First-principles data

Compound & Space group & Method & Result \\
\hline
dirubidium telluride & P6$_{3}$/mmc, no. 194 & r2SCAN & volume 42.8 Å³/atom \\
InSr$_{3}$P$_{3}$ & Pnma, no. 62 & HSE06 & calculated band gap 1.47 eV \\
tavorite-type LiVPO$_{5}$H & - & r²SCAN+U+rVV10 & bulk modulus 96 GPa \\
GaMnNi$_{2}$(213) surface & I4/mmm, no. 139 & r2SCAN & work function 4.38 eV \\